Simulation summary

Compound & Space group & Case & Method & Remark & Result & expt. \\
\hline
Li$_{6}$S$_{2}$Se & No. 12 & O at the S position, substituted fraction x = 1/8 & DFT (LDA) & - & computed largest energy gap near the Fermi level 2.974 eV; computed energy gap between occupied and unoccupied states 2.974 eV & - \\
ordered Cd$_{0.6}$Hg$_{0.4}$Se & No. 8 & - & DFT (r2SCAN) & - & computed largest energy gap near the Fermi level 0.318 eV; computed energy gap between occupied and unoccupied states 0.318 eV & - \\
beta-cristobalite SiO2 & I-42d & Ir substituting for Si, 12.5% Ir & hybrid DFT (HSE06) & - & computed largest energy gap near the Fermi level 2.426 eV; computed energy gap between occupied and unoccupied states 2.426 eV; net μ$_{spin}$ per cell 1 μ_B; largest single-site spin moment (m$_{max}$) 0.499 μ_B & undoped SiO2 (phase not stated): band gap 9.0 eV (indirect) \\
Mo$_{2}$RuSe$_{4}$ & No. 2 & S at the Se position (site 4 of 4), substituted fraction x = 1/16 & hybrid DFT (HSE06) & - & computed largest energy gap near the Fermi level 0.948 eV; computed energy gap between occupied and unoccupied states 0.948 eV & undoped Mo2RuSe4 (Chevrel phase, R-3): band gap 1.3 eV \\
NaLiBa2H6 & P4/mmm & Cd substituting for Na, 1 in 4 & hybrid DFT (HSE06) & - & computed largest energy gap near the Fermi level 2.999 eV; computed energy gap between occupied and unoccupied states 0.000 eV & - \\
Cs$_{2}$GeSe$_{4}$ & No. 12 & - & B3LYP & - & computed largest energy gap near the Fermi level 2.989 eV; computed energy gap between occupied and unoccupied states 2.989 eV & - \\
AlLu$_{2}$NbO$_{7}$ & No. 8 & neutral vacant Lu site, 33-site supercell & DSH & doubtful & computed largest energy gap near the Fermi level 4.746 eV & - \\
ordered Ga$_{0.375}$Al$_{0.625}$P$_{0.25}$As$_{0.75}$ & No. 160 & neutral vacant Ga site (site 1 of 3), 48-site supercell & hybrid DFT (HSE06) & doubtful: a missing or small moment may come from starting with too little spin, or none & computed largest energy gap near the Fermi level 0.710 eV; computed energy gap between occupied and unoccupied states 0.000 eV & - \\
B$_{2}$MnO$_{6}$Sn & No. 148 & - & hybrid DFT (HSE06) & - & computed largest energy gap near the Fermi level 4.096 eV; computed energy gap between occupied and unoccupied states 4.096 eV; largest single-site spin moment (m$_{max}$) 4.513 μ_B & - \\
MnCr2SnO6 & R3 & Fe substituting for Cr (site 2 of 2), 1 in 8 & r²SCAN0 & doubtful & computed largest energy gap near the Fermi level 3.819 eV & - \\
InF$_{3}$ (indium fluoride) & No. 167 & Mg at the In position, biaxial ε$_{∥}$ = -1.5% on (0001), doping level 1/8 & DFT-PBEsol & - & computed largest energy gap near the Fermi level 4.291 eV; computed energy gap between occupied and unoccupied states 0.000 eV & undoped InF3 (R-3c): band gap 8.2 eV \\
AgAlSnTe$_{4}$ & No. 82 & - & MGGAC & - & computed largest energy gap near the Fermi level 1.033 eV; computed energy gap between occupied and unoccupied states 1.033 eV & - \\
S$_{4}$Se$_{3}$Zn$_{7}$ & No. 160 & P at the S position (site 1 of 4), doped with 25% phosphorus & DFT-PBEsol & - & computed largest energy gap near the Fermi level 0.653 eV; computed energy gap between occupied and unoccupied states 0.000 eV & - \\
Cu2BiInSe4 & I-42m & - & HSE06+SOC & doubtful: the step to a band edge, which was taken from another method's bands, may not hold here & computed largest energy gap near the Fermi level 1.220 eV; computed energy gap between occupied and unoccupied states 1.220 eV & - \\
ordered TiPtGe$_{0.4}$Si$_{0.6}$ & No. 44 & Hf at the Ti position (site 1 of 3), substituted fraction x = 1/10 & r²SCAN0 & - & computed largest energy gap near the Fermi level 2.566 eV; computed energy gap between occupied and unoccupied states 2.566 eV & - \\
InO$_{3}$Sc & No. 148 & - & hybrid DFT (HSE06) & - & computed largest energy gap near the Fermi level 4.510 eV; computed energy gap between occupied and unoccupied states 4.510 eV & - \\